DFT results

gaseous MoH(CO)4, name: tetracarbonylhydridomolybdenum / ωB97X-D3(BJ) / widest angle at molybdenum between Mo–C and Mo–H bonds 89 deg